Computed values

NiGaO3 [R-3] by PBEsol → minimum optical phonon frequency ω_min at the Γ point (imaginary modes negative) 169.9 1/cm